DFT results

Calculations on In(CH3)3/Cu(111) (clean surface) (undissociated, 1.14 molecules/nm²) with r²SCAN+rVV10 (remark: this method missed its lab check; at best metastable, as a reacted form is lower in r2SCAN+rVV10) yield an electronic adsorption energy ΔE_ads, exothermic negative of -1.14 eV. With PBE0-D3(BJ)//ωB97X-D3(BJ), we obtain for the gas-phase dissociative ionization e⁻ + Te(NH2)(NEtMe) → Te(NEtMe) + NH2⁺ + 2 e⁻ (remark: not checked against measurements) an Eth (thermochemical, 0 K) of 13.23 eV. With HSE06 hybrid DFT, we obtain for an Ag interstitial defect in beta-silicon nitride (spin magnetic moments of 1 and 0 μB in charge states -2 and -3, respectively) (remark: one charge is never the lowest (negative U)) an offset ΔQ of the potential energy curve minima for charge states -2 and -3 of 1.20 amu^½ Å and a maximum atomic displacement between charge states -2 and -3 of 0.10 Å. With rev-vdW-DF2//r²SCAN+rVV10, we obtain for SiPh(OMe)3 adsorbed on dried amorphous SiO2, with strained, exposed Si and 1.4 free OH per nm² (coverage 0.69 per nm², reacted: split into SiC8H11O2 (on O) and CH3O (on Si), 1 Si-O bond opened) (remark: the same calculation in r2SCAN+rVV10 missed its lab check; one small patch, and a learned potential made the glass; the surface is metastable, as it has a lower form; other products may be lower) an adsorption energy with surface reaction, referenced to the gas-phase molecule (exothermic negative) of -1.91 eV. With PBE0-D3(BJ)//ωB97X-D3(BJ), we obtain for the gas-phase ion-pair formation e⁻ + Y(vinyl)Cl2 → YCl2⁺ + C2H3⁻ + e⁻ (remark: not checked against measurements) an Eth (thermochemical, 0 K) of 9.45 eV. With ωB97M-V/SMD//B3LYP-D4, we obtain for the aqueous cleavage of the Si-Si bond of SiH2(OH)-SiH2BH3⁻ (a cluster model of boron-doped silicon) by HF (explicit solvation by 3 further H2O, 1 mol dm⁻³ etchant, by an associative mechanism) (remark: this method missed its lab check) a gas-phase ΔEel part of the activation Gibbs energy at 25 °C of 80.7 kJ/mol, a contribution of implicit solvation to the free energy of activation at 25 °C of 1.9 kJ/mol, a ZPE correction to the activation free energy at 25 °C of 3.0 kJ/mol, a finite-temperature enthalpy correction to the Gibbs free energy barrier (without ZPVE) at 25 °C of -2.6 kJ/mol and an entropic contribution (−TΔS‡) to the Gibbs free energy of activation at 25 °C of 53.8 kJ/mol. Calculations on a C atom (bonded to 3 H and O; one of 4 alike) of gaseous tetramethoxygermane (Ge(OMe)4) (one molecule in free space) with r²SCAN+rVV10 yield a r(C-H) of 1.09 Å and a r(C-O) of 1.43 Å. With DD-r²SCAN, we obtain for a Hg-on-Hf substitution in monoclinic hafnium oxide [No. 14] (net spin moment: 1 μB for charge -3, 0 μB for charge -4, metastable defect configuration for charge -4) (remark: one charge is never the lowest (negative U); one vibration describes it poorly; the host also self-traps holes; such values missed their lab check) a FWHM at 0 K of the luminescence from hole capture by a centre of charge -4 of 0.44 eV. With harmonic transition-state theory on optB88-vdW//rev-vdW-DF2, we obtain for MoO₂F* → MoO₂* + F* on Mo(110) (remark: the same calculation in rev-vdW-DF2 missed its lab check on barriers) a log10(kf/s⁻¹) at 200 °C of 5.4, a log10(kf/s⁻¹) at 300 °C of 6.5, a log10(kf/s⁻¹) at 400 °C of 7.3 and a base-10 logarithm of the per-site reverse rate constant in s⁻¹ at 300 °C and unit coverages of 7.7. With harmonic transition-state theory on rev-vdW-DF2, we obtain for the reaction CH3C(CH2)C(CH2)(CH3)O* → dmbd* + O* on Ru(0001) (dmbd: 2,3-dimethylbutadiene) (remark: this method missed its lab check on barriers) a log10(kf/s⁻¹) at 200 °C of 8.8, a log10(kf/s⁻¹) at 300 °C of 9.6, a log10(kf/s⁻¹) at 400 °C of 10.1 and a base-10 logarithm of the per-site reverse rate constant in s⁻¹ at 300 °C and unit coverages of -2.7. Calculations on a single Ru adatom on Ta(110) with Pt in a quarter of its top layer with transition-state theory on RPBE with r²SCAN+rVV10's prefactor (remark: not checked against measurements; the added element's arrangement is assumed; the prefactor is assumed, and may be tenfold off) yield a Γex per path for adatom exchange with a surface atom at 25 °C of 0.043 s⁻¹, a Γex per path for adatom exchange with a surface atom at 100 °C of 25 s⁻¹, a Γex per path for adatom exchange with a surface atom at 250 °C of 35000 s⁻¹ and a Γex per path for adatom exchange with a surface atom at 400 °C of 1.9e+06 s⁻¹. With DFT-LDA, we obtain for monolayer SnTe (SnS type) (unpolarized state clamped to the polar lattice, +1% equibiaxial strain) (remark: not checked against measurements) an E_tot w.r.t. the polar form of 0.13 meV per 4-atom cell.